DFT results

formula & space group & theory & remark & magnetic moment [μB/atom] \\
\hline
tetragonal zirconium diboride (ZrB$_2$) & I4$_1$/amd & DFT-PBE & - & 0.00 \\
tetragonal CsNi$_2$As$_2$ & I4/mmm & DFT (r2SCAN) & - & 0.00 \\
monoclinic MnIn$_2$VI$_6$ & P2$_1$/c & r²SCAN+U+rVV10 & - & 0.80 \\
cubic ZnNiAl$_4$O$_8$ & F-43m & r²SCAN+U & - & 0.00 \\
cubic TaMnFeBe & F-43m & DFT (r2SCAN) & - & 0.96 \\
orthorhombic Mg$_3$Ni$_5$Ga$_2$H$_3$ & Pmmm & DFT (r2SCAN) & - & 0.00 \\
Na3BO3 & Cmc21 & DFT (r2SCAN) & - & 0.00 \\
monoclinic LiAgMn$_2$O$_5$ & C2/m & r²SCAN+U & the magnetic order is undecided & 0.67 \\